{"compound": "Hf(HCl)(NH2)Cl3 adsorbed on Hf/N-terminated HfN(100)", "method": "rev-vdW-DF2", "remark": "the program warned about an electronic state; some starts fell apart, so it may be short-lived", "net Bader charge on the adsorbate [e]": -0.87, "work function change on adsorption (one adsorbate per 1.03 nm²) [eV]": 0.00, "highest harmonic wavenumber of the adsorbate [cm-1]": 3410}
{"compound": "NH2 on am-Al2O3 with a surface OH concentration of 7.2×10¹⁴ cm⁻²", "system": "non-dissociative adsorption, θ = 0.90 nm⁻²", "method": "r²SCAN+rVV10", "remark": "one small patch, and a learned potential made the glass; the surface is metastable, as it has a lower form", "net Bader charge on the adsorbate [e]": -0.04, "vacuum level shift on adsorption [eV]": -0.58, "magnitude of the adsorbate's Hirshfeld spin moment [μB]": 0.88}